1. gaseous Mo(SiCl3)Cl4: ωB97M-V//ωB97X-D3(BJ) ground-state spin multiplicity 2
2. gaseous Mo(OSi(OH)3)2Br2: ωB97M-V//ωB97X-D3(BJ) ground-state spin multiplicity 3
3. gaseous TaCl4: ωB97M-V//PBE0-D3(BJ) ground-state spin multiplicity 2
4. gaseous Si(O)H⁺, rearranged, cation of: hydridooxosilicon: ωB97M-V//ωB97X-D3(BJ) ground-state spin multiplicity 1
5. gaseous Ga(NH3)⁻, in loosely held pieces, anion of: amminegallium: ωB97M-V//ωB97X-D3(BJ) ground-state spin multiplicity 3
6. gaseous HfBr(NMe2)⁻, anion of: bromo(dimethylamido)hafnium: ωB97M-V//ωB97X-D3(BJ) ground-state spin multiplicity 2
7. gaseous RuClBr⁺, cation of: bromochlororuthenium: ωB97M-V//ωB97X-D3(BJ) ground-state spin multiplicity 4
8. gaseous InMe(nPr)⁺, cation of: methyl(propyl)indium: ωB97M-V//ωB97X-D3(BJ) ground-state spin multiplicity 1
9. gaseous PdCp(OH)⁺, cation of: (cyclopentadienyl)(hydroxo)palladium: ωB97M-V//ωB97X-D3(BJ) ground-state spin multiplicity 2
10. gaseous MnMe(CO)⁺, cation of: carbonyl(methyl)manganese: ωB97M-V//ωB97X-D3(BJ) ground-state spin multiplicity 6
11. gaseous MoMe, name: methylmolybdenum: ωB97M-V//ωB97X-D3(BJ) ground-state spin multiplicity 6
12. gaseous Pd(C5Me5)2: ωB97M-V//PBE0-D3(BJ) (remark: a ground state's spin is unsure) ground-state spin multiplicity 1
13. gaseous RuO2Br2⁻, anion of: dibromodioxoruthenium: ωB97M-V//ωB97X-D3(BJ) ground-state spin multiplicity 2
14. gaseous MoCl(PMe3)2⁺, cation of: chlorobis(trimethylphosphine)molybdenum: ωB97M-V//ωB97X-D3(BJ) ground-state spin multiplicity 5
15. gaseous GaBrI⁺, cation of: bromoiodogallium: ωB97M-V//ωB97X-D3(BJ) ground-state spin multiplicity 1
16. gaseous RuCl2Br2⁺, cation of: dibromodichlororuthenium: ωB97M-V//ωB97X-D3(BJ) ground-state spin multiplicity 2
17. gaseous CrH⁺, cation of: chromium monohydride: ωB97M-V//ωB97X-D3(BJ) ground-state spin multiplicity 5
18. gaseous Pt(OAc)⁻, rearranged, anion of: (acetato)platinum: ωB97M-V//ωB97X-D3(BJ) ground-state spin multiplicity 1
19. gaseous Sn(C5Me5)2: ωB97M-V//PBE0-D3(BJ) ground-state spin multiplicity 1
20. gaseous RuEt⁺, rearranged, cation of: ethylruthenium: ωB97M-V//ωB97X-D3(BJ) ground-state spin multiplicity 3
21. gaseous Co(SiH3), name: (silyl)cobalt: ωB97M-V//ωB97X-D3(BJ) ground-state spin multiplicity 3
22. gaseous InMe(SH)⁻, anion of: methyl(sulfanyl)indium: ωB97M-V//ωB97X-D3(BJ) ground-state spin multiplicity 1
23. gaseous Ni(MeCp)(allyl): ωB97M-V//PBE0-D3(BJ) ground-state spin multiplicity 1
24. gaseous V(OH)2, name: dihydroxovanadium: ωB97M-V//ωB97X-D3(BJ) ground-state spin multiplicity 4